Calculated properties

| Formula | Space group | Method | Remark | Heat of formation [eV/atom] |
|---|---|---|---|---|
| monoclinic Cu3AgCd2Si2O4Te4 | C2 | MACE-MPA-0 (machine-learned potential) | doubtful: it relaxed to a cell whose proportions differ from the given one's by over 8% | -0.7 |